At the HSE06 ΔSCF on r2SCAN+rVV10 geometries level, a C atom (bonded to 3 H and C) of intact adsorbed BuPO3H2 on dried amorphous SiO2, with strained, exposed Si and 1.4 free OH per nm² (coverage 0.69 per nm²) (remark: its lab check passed, but had no case like this; one small patch, and a learned potential made the glass; the surface is metastable, as it has a lower form; at best metastable, as a reacted form is lower) shows a C 1s binding energy (referenced to the vacuum level of the adsorbate-free surface, calibrated to one measured line) of 290.86 eV.
At the RPBE ΔSCF on r2SCAN+rVV10 geometries level, a C atom (in C6H18HfN3; bonded to 3 H and N; C-N 1.47 Å; one of 5 alike) of the adsorbed product of the step Hf(NMe2)4 → Hf(NMe2)3* + NMe2* on bare (111)-oriented rhodium surface (coverage 1.01 per nm²) (remark: its lab check passed, but had no case like this; the product may have lower forms) shows a BE(C 1s) relative to the Fermi edge with single-line experimental calibration of 285.32 eV.
According to PBEsol ΔSCF on r2SCAN+rVV10 geometries, a C atom (bonded to 3 H and N; one of 8 alike) of intact adsorbed Ti(NMe2)4 on bare (110)-oriented molybdenum surface (coverage 0.89 per nm²) (remark: its lab check passed, but had no case like this; the hole is probably overscreened in this small cell; a charge-transfer final state, so the main line may lie higher) has a BE(C 1s) relative to the Fermi edge with single-line experimental calibration of 286.18 eV.
According to HSE06 ΔSCF on r2SCAN+rVV10 geometries, a C atom (bonded to 2 H, O and C) of gaseous ethoxytrimethylsilane (SiMe3(OEt)) (isolated molecule) has an EB(C 1s) (E_vac = 0, calibrated to one experimental line) of 292.06 eV and a ΔBE(C 1s) vs. gas-phase CH4 (reference C bonded to 4 H) of 1.22 eV.
According to PBEsol ΔSCF on r2SCAN+rVV10 geometries, a C atom (bonded to H and 2 C, and to Ru of the surface) of intact adsorbed acetylacetone (enol) on bare (0001)-oriented ruthenium surface (coverage 0.99 per nm²) (remark: its lab check passed, but had no case like this) has a BE(C 1s) relative to the Fermi edge with single-line experimental calibration of 284.51 eV.
According to r2SCAN ΔSCF on r2SCAN+rVV10 geometries, a C atom (bonded to H and 2 C; one of 5 alike) of intact adsorbed aniline on aminated m-HfO2(001) with 3.8 bridging NH2/nm² and 3.8 bridging OH/nm² (coverage 0.95 per nm²) (remark: its lab check passed, but had no case like this; the surface is metastable, as it has a lower form) has a C 1s binding energy (referenced to the vacuum level of the adsorbate-free surface, calibrated to one measured line) of 289.44 eV.
At the r2SCAN ΔSCF on r2SCAN+rVV10 geometries level, a C atom (in C5H16NSi2; bonded to 3 H and Si; one of 5 alike) of reacted SiMe3(NHSiMe3) (split into C5H16NSi2 (on Ru) and CH3 (on Ru)) on bare RuAl (110) substrate (coverage 1.00 per nm²) (remark: its lab check passed, but had no case like this; other products may be lower) shows a BE(C 1s) relative to the Fermi edge with single-line experimental calibration of 284.12 eV.
At the HSE06 ΔSCF on r2SCAN+rVV10 geometries level, a surface C atom (bonded to 3 C; level with the surface's top heavy atom; one of 16 alike) of bare diamond(100), with symmetric dimers (2×1) (remark: less sure, as electrons probably drifted into a level that the hole pulls down) shows an EB(C 1s) (E_vac = 0, calibrated to one experimental line) of 289.89 eV and a C 1s binding energy shift relative to the substrate peak of -1.11 eV.
At the PBEsol ΔSCF on r2SCAN+rVV10 geometries level, a C atom (bonded to 3 H and O) of intact adsorbed MeOH on clean NiSi(010) (Pnma setting, b the shortest axis) (coverage 0.89 per nm²) (remark: its lab check passed, but had no case like this; the thin slab distorts; the surface is metastable, as it has a lower form) shows a BE(C 1s) relative to the Fermi edge with single-line experimental calibration of 286.87 eV.
According to r2SCAN ΔSCF on r2SCAN+rVV10 geometries, a C atom (in C4CoO4; bonded to O and Co, and to Co of the surface) of reacted Co2(CO)8 (split into 2 × C4CoO4 (on Co and Si)) on (111)-oriented CoSi2 with a bare surface ending in the atomic planes Si, Co, Si (coverage 0.91 per nm²) (remark: its lab check passed, but had no case like this; other products may be lower) has a BE(C 1s) relative to the Fermi edge with single-line experimental calibration of 285.73 eV.
At the HSE06 ΔSCF on r2SCAN+rVV10 geometries level, a C atom (in C12H33HfN4; bonded to 3 H and C; one of 4 alike) of reacted Hf(NEtMe)4 (turned into C12H33HfN4 (with H from the slab, on O and Zr)) on hydroxylated monoclinic ZrO2 (-111) facet with 4.5 μ-OH groups per nm² (coverage 0.75 per nm²) (remark: its lab check passed, but had no case like this; other products may be lower) shows a C 1s binding energy (referenced to the vacuum level of the adsorbate-free surface, calibrated to one measured line) of 289.28 eV.
At the r2SCAN ΔSCF on r2SCAN+rVV10 geometries level, a C atom (bonded to 3 H and N; one of 8 alike) of intact adsorbed Hf(NMe2)4 on bare TiN(100) (coverage 0.86 per nm²) (remark: its lab check passed, but had no case like this; the hole is probably overscreened in this small cell) shows a BE(C 1s) relative to the Fermi edge with single-line experimental calibration of 286.67 eV.
According to HSE06 ΔSCF on r2SCAN+rVV10 geometries, a C atom (in CH3O; bonded to 3 H and O) of reacted MeOH (split into CH3O (on Ga) and H (on O)) on amorphous InGaZnO4 surface at a coverage of 6.9 OH per nm² (coverage 0.86 per nm²) (remark: its lab check passed, but had no case like this; one small patch, and a learned potential made the glass; the surface is metastable, as it has a lower form; other products may be lower) has a C 1s binding energy (referenced to the vacuum level of the adsorbate-free surface, calibrated to one measured line) of 291.07 eV.
At the r2SCAN ΔSCF on r2SCAN+rVV10 geometries level, a C atom (in C2H6AlO3; bonded to 3 H and Al) of the adsorbed product of the step O-AlMe2* + O3 → O-AlMe(CH2-OOOH)* (earlier: AlMe3 monomer binds at O-H and loses Me as CH4) on hydroxyl-covered (0001) face of alpha-Al2O3 bearing 15.3 bridged OH groups per square nanometre (coverage 0.73 per nm²) (remark: its lab check passed, but had no case like this; the product may have lower forms) shows a C 1s binding energy (referenced to the vacuum level of the adsorbate-free surface, calibrated to one measured line) of 287.44 eV.
According to RPBE ΔSCF on r2SCAN+rVV10 geometries, a C atom (bonded to H, O and 2 C) of intact adsorbed iPrOH on bare C54-TiSi2(001) (coverage 0.64 per nm²) (remark: its lab check passed, but had no case like this; the thin slab distorts; the surface is metastable, as it has a lower form) has a BE(C 1s) relative to the Fermi edge with single-line experimental calibration of 287.46 eV.
According to RPBE ΔSCF on r2SCAN+rVV10 geometries, a C atom (bonded to 2 O and C) of intact adsorbed EtCOOH on bare NiAl (110) substrate (coverage 1.08 per nm²) (remark: its lab check passed, but had no case like this) has a BE(C 1s) relative to the Fermi edge with single-line experimental calibration of 287.53 eV.
At the r2SCAN ΔSCF on r2SCAN+rVV10 geometries level, a C atom (in C12H15Ru; bonded to 2 H and 2 C; one of 2 alike) of reacted (benzene)(1,3-cyclohexadiene)ruthenium (turned into C12H15Ru (with H from the slab, on Si)) on (2×1)-reconstructed Si0.5Ge0.5(100) with each dimer atom capped by a single H (coverage 0.82 per nm²) (remark: its lab check passed, but had no case like this; one random arrangement of the alloy; other products may be lower) shows a C 1s binding energy (referenced to the vacuum level of the adsorbate-free surface, calibrated to one measured line) of 289.71 eV.
According to PBEsol ΔSCF on r2SCAN+rVV10 geometries, a C atom (in C9H24HfN3; bonded to 2 H, N and C; one of 3 alike) of the adsorbed product of the step Si-H* + Hf(NEtMe)4 → Si-Hf(NEtMe)3* + HNEtMe on Si(100)-(2×1) with two H atoms per dimer, one at each end (coverage 0.85 per nm²) (remark: its lab check passed, but had no case like this; the product may have lower forms) has a C 1s binding energy (referenced to the vacuum level of the adsorbate-free surface, calibrated to one measured line) of 290.79 eV.
According to PBEsol ΔSCF on r2SCAN+rVV10 geometries, a C atom (in C4H4; bonded to H and 2 C, and to 2 W of the surface) of reacted thiophene (split into C4H4 (on W) and S (on W)) on bare W(110) (coverage 0.88 per nm²) (remark: its lab check passed, but had no case like this; other products may be lower) has a BE(C 1s) relative to the Fermi edge with single-line experimental calibration of 284.45 eV.
At the PBEsol ΔSCF on r2SCAN+rVV10 geometries level, a C atom (bonded to 3 H and C; one of 3 alike) of gaseous pivalic acid (tBuCOOH) (isolated molecule) shows an EB(C 1s) (E_vac = 0, calibrated to one experimental line) of 290.70 eV and a ΔBE(C 1s) vs. gas-phase CH4 (reference C bonded to 4 H) of -0.14 eV.
According to r2SCAN ΔSCF on r2SCAN+rVV10 geometries, a C atom (in C2H4O; bonded to H, O and C, and to N of the surface) of reacted MeCHO (inserted into a surface Si-N bond) on a-Si3N4 with 4.3 NH2/nm² and 4.3 NH/nm² (coverage 0.86 per nm²) (remark: its lab check passed, but had no case like this; one small patch, and a learned potential made the glass; the surface is metastable, as it has a lower form; other products may be lower) has a C 1s binding energy (referenced to the vacuum level of the adsorbate-free surface, calibrated to one measured line) of 291.08 eV.
At the HSE06 ΔSCF on r2SCAN+rVV10 geometries level, a C atom (in C9H24HfN3; bonded to 2 H, N and C; one of 3 alike) of the adsorbed product of the step O-H* + Hf(NEtMe)4 → O-Hf(NEtMe)3* + HNEtMe on hydroxylated bixbyite In2O3(111), with 3.4 bridging OH per nm² (coverage 0.56 per nm²) (remark: its lab check passed, but had no case like this; the product may have lower forms) shows a C 1s binding energy (referenced to the vacuum level of the adsorbate-free surface, calibrated to one measured line) of 289.38 eV.
According to PBEsol ΔSCF on r2SCAN+rVV10 geometries, a C atom (bonded to 3 H and N; one of 8 alike) of intact adsorbed Zr(NMe2)4 on (2×2)-O_fcc/Ir(111) at θ_O = 0.25 (coverage 0.98 per nm²) (remark: its lab check passed, but had no case like this) has a BE(C 1s) relative to the Fermi edge with single-line experimental calibration of 284.41 eV.
According to r2SCAN ΔSCF on r2SCAN+rVV10 geometries, a C atom (bonded to 3 H and Ga) of gaseous methylgallium (GaMe) (isolated molecule) (remark: its lab check passed, but lacked some of these elements) has an EB(C 1s) (E_vac = 0, calibrated to one experimental line) of 289.28 eV, a ΔBE(C 1s) vs. gas-phase CH4 (reference C bonded to 4 H) of -1.56 eV, an initial-state contribution to the C 1s core-level shift relative to C bonded to 4 H in gas-phase CH4 of -0.43 eV and a C 1s final-state shift (screening part only) vs. C bonded to 4 H in CH4(g) of -1.13 eV.